Computed values

compound  system  functional  remark  result
(101̄0) surface of GaN with one NH₂ group bound to each outermost gallium atom and one hydrogen atom to each outermost nitrogen atom  N atom (in H3N2; bonded to 2 H and N; accepting an H bond from N, donating an H bond to N) of the adsorbed product of the step NH2* + N2H4 → NHNH2* + NH3, coverage 1.01 per nm²  r2SCAN+rVV10  the product may have lower forms  d_min(N–H) 1.01 Å; N-H bond length (max) 1.03 Å; d(N–N) 1.44 Å; d(H···A) of the H-bond accepted from N 1.91 Å; d(H···N) of the donated H-bond 2.10 Å; height above the topmost non-hydrogen atom of the adsorbate-free surface 0.5 Å
(101) face of alpha-cristobalite SiO₂ with 2.4 O-bound trimethylsilyl groups and 2.4 OH groups per square nanometre  N atom (in a molecule with no bond to the surface; bonded to 3 H; accepting an H bond from O, donating an H bond to O) of intact adsorbed NH3, coverage 0.61 per nm²  r2SCAN+rVV10  one of several forms of this termination  d_min(N–H) 1.01 Å; N-H bond length (max) 1.02 Å; d(H···A) of the H-bond accepted from O 1.63 Å; d(H···O) of the donated H-bond 2.16 Å; height above the topmost non-hydrogen atom of the adsorbate-free surface -1.9 Å
Si(100)-(2×1), with one NH2 and one H on each dimer, and every NH2 on the same side of the row  surface N atom (bonded to 2 H, and to Si of the adsorbate; donating an H bond to N; 1.3 Å above the adsorbate-free surface's top heavy atom) beside reacted Si2H6 (split into H5NSi (with NH2 from the slab, with no bond to the surface) and SiH3 (on Si)), coverage 0.85 per nm²  r2SCAN+rVV10  other products may be lower  d_min(N–H) 1.01 Å; N-H bond length (max) 1.02 Å; surface–adsorbate N–Si bond length 1.72 Å; d(H···N) of the donated H-bond 2.14 Å